First-principles data

RbAuS2 (P4/mbm, tetragonal) was studied in DFT-r2SCAN, where its optical permittivity ε_opt equals 5.85.
Within DFT-r2SCAN, LiBaCl3 (R-3c) is found to have an optical permittivity ε_opt of 3.09, a lowest optical phonon frequency at Γ of -22 cm⁻¹ and a maximum phonon frequency ω_max at Γ (with NAC) of 336 cm⁻¹.
Within DFT-HSE06, Na2TiMoO6 (R3, rhombohedral) is found to have an optical permittivity ε_opt of 3.75, a lowest optical phonon frequency at Γ of 168 cm⁻¹ and a maximum phonon frequency ω_max at Γ (with NAC) of 874 cm⁻¹.
Within DFT-r2SCAN, LuOI (P4/nmm, tetragonal) is found to have an optical permittivity ε_opt of 4.52.
Within DFT-r2SCAN, ZrO(SO4) (Cmc21, orthorhombic) is found to have an optical permittivity ε_opt of 2.82.
Within DFT-PBEsol, ScTiTaO6 (C2/m) is found to have an optical permittivity ε_opt of 6.02, a lowest optical phonon frequency at Γ of 48 cm⁻¹, a maximum phonon frequency ω_max at Γ (with NAC) of 825 cm⁻¹ and a mean infrared-active phonon frequency of 197 cm⁻¹.
Pb2OS (P21/m, monoclinic) was studied in DFT-r2SCAN, where its optical permittivity ε_opt equals 8.69.
Within DFT-r2SCAN, Cs2Pb2Si4O11 (C2/m, monoclinic) is found to have an optical permittivity ε_opt of 2.83, a lowest optical phonon frequency at Γ of -30 cm⁻¹ and a maximum phonon frequency ω_max at Γ (with NAC) of 1158 cm⁻¹.
Cs2BaF4 (I-42d, tetragonal) was studied in DFT-r2SCAN, where its optical permittivity ε_opt equals 2.45, its lowest optical phonon frequency equals 43 cm⁻¹ and its maximum vibrational wavenumber equals 302 cm⁻¹.
As4Te3S3 (P21, monoclinic) was studied in DFT-r2SCAN, where its optical permittivity ε_opt equals 10.67.
Within DFT-r2SCAN, RbAgHgS2 (Cmme) is found to have an optical permittivity ε_opt of 5.29.
Within DFT-r2SCAN, K6CdTe4 (P63mc, hexagonal) is found to have an optical permittivity ε_opt of 3.95.
Within DFT-r2SCAN, BaCl2 (P4/nmm, tetragonal) is found to have an optical permittivity ε_opt of 3.01, a lowest optical phonon frequency at Γ of 51 cm⁻¹, a maximum phonon frequency ω_max at Γ (with NAC) of 236 cm⁻¹ and a mean infrared-active phonon frequency of 56 cm⁻¹.
Sc2(HPO3)3 (P63/m, hexagonal) was studied in DFT-r2SCAN, where its optical permittivity ε_opt equals 2.61, its lowest optical phonon frequency equals 76 cm⁻¹, its maximum phonon frequency ω_max at Γ (with NAC) equals 2507 cm⁻¹, its highest principal index of refraction equals 1.65 and its largest principal component of the Born dynamical charge on scandium equals 4.28 e.
Au3ScBr6 (P312, trigonal) was studied in DFT-r2SCAN, where its optical permittivity ε_opt equals 4.49, its lowest optical phonon frequency equals 33 cm⁻¹, its maximum phonon frequency ω_max at Γ (with NAC) equals 254 cm⁻¹, its highest principal index of refraction equals 2.34 and its largest principal component of the Born dynamical charge on scandium equals 5.16 e.
Within DFT-HSE06, ZnAsP (P21, monoclinic) is found to have an optical permittivity ε_opt of 8.55, a lowest optical phonon frequency at Γ of 93 cm⁻¹ and a maximum phonon frequency ω_max at Γ (with NAC) of 401 cm⁻¹.
LiTl2IrCl6 (P-3m1, trigonal) was studied in DFT-r2SCAN, where its optical permittivity ε_opt equals 4.02.
CuBe4As3 (Ibca, orthorhombic) was studied in DFT-r2SCAN, where its optical permittivity ε_opt equals 11.19, its lowest optical phonon frequency at Γ equals 64 cm⁻¹ and its maximum phonon frequency ω_max at Γ (with NAC) equals 572 cm⁻¹.
Na2AgAlP2 (Ibam, orthorhombic) was studied in DFT-r2SCAN, where its optical permittivity ε_opt equals 7.57, its lowest optical phonon frequency at Γ equals 63 cm⁻¹ and its maximum phonon frequency ω_max at Γ (with NAC) equals 424 cm⁻¹.
Within DFT-r2SCAN, Ba3Sc2O5S (P4/mmm) is found to have an optical permittivity ε_opt of 4.47, a lowest optical phonon frequency at Γ of 60 cm⁻¹ and a maximum phonon frequency ω_max at Γ (with NAC) of 773 cm⁻¹.
Within DFT-r2SCAN, SrAl2O4 (P21, monoclinic) is found to have an optical permittivity ε_opt of 2.75, a lowest optical phonon frequency at Γ of 71 cm⁻¹, a maximum phonon frequency ω_max at Γ (with NAC) of 938 cm⁻¹ and a mean infrared-active phonon frequency of 126 cm⁻¹.
CsBrF4 (C2/m, monoclinic) was studied in DFT-HSE06, where its optical permittivity ε_opt equals 2.23, its lowest optical phonon frequency at Γ equals 40 cm⁻¹ and its maximum phonon frequency ω_max at Γ (with NAC) equals 584 cm⁻¹.
MgTlSb (P4/nmm, tetragonal) was studied in DFT-r2SCAN, where its optical permittivity ε_opt equals 18.97.
Within DFT-r2SCAN, K2Ca(TeO3)2 (R-3m, rhombohedral) is found to have an optical permittivity ε_opt of 3.00, a lowest optical phonon frequency at Γ of -68 cm⁻¹ and a maximum phonon frequency ω_max at Γ (with NAC) of 783 cm⁻¹.